DFT results

C18H22CuN4O8S2 [P-1] / r2SCAN+rVV10 / electron m* at 21° relative to [110]: 1.8 m0 / electron m* at 2° relative to [1−10]: 2.7 m0
Cs(HF)(H2PO4) [Pbca] / r²SCAN / me*[010]: 0.51 m0 / me*[001]: 0.51 m0 / electron effective mass me* along the a direction: 0.52 m0
HgCuSI [Pna21] / r2SCAN+rVV10 / me*[001]: 0.20 m0 / me*[010]: 0.27 m0 / electron effective mass me* along the a direction: 0.32 m0
C18H12BrN5O [P-1] / r2SCAN+rVV10 / effective electron mass along a direction 8° from [010]: 6.3 m0 / electron effective mass at 2° from the normal to the ab plane: 12 m0 / effective mass of conduction electrons along a direction inclined 9° to the reciprocal lattice vector a*: 21 m0
calcium ytterbium iodide CaYbI4 [C2/m] / r2SCAN+rVV10 / me*[001]: 0.48 m0 / me*[010]: 0.48 m0 / me* (⊥ bc): 2.8 m0
Mn2HfGe4O12 [P4/nbm] / r2SCAN+U / in-plane electron effective mass m*ab: 0.39 m0 / me*[001]: 0.40 m0
SrSbAsO6 [P312] / r²SCAN / in-plane electron effective mass m*ab: 0.40 m0 / me*[001]: 0.59 m0
AgNa2AsS4 [I-4] / r2SCAN+rVV10 / in-plane electron effective mass m*ab: 1.2 m0 / me*[001]: 0.95 m0
Nb-Co-Ga-Bi compound Nb2Co2GaBi [I-42d] / r²SCAN / in-plane electron effective mass m*ab: 1.3 m0 / me*[001]: 1.4 m0
K6Be4O19C6 [R-3] / r²SCAN / in-plane electron effective mass m*ab: 0.84 m0 / me*[001]: 0.76 m0
silver cobalt chromium fluoride AgCoCrF6 [P-31c] / r2SCAN+U / in-plane electron effective mass m*ab: 8.4 m0 / me*[001]: 5.5 m0
KYMgSe3 [Cmcm] / r2SCAN+rVV10 / electron effective mass me* along the a direction: 0.31 m0 / me*[010]: 1.0 m0 / me*[001]: 1.3 m0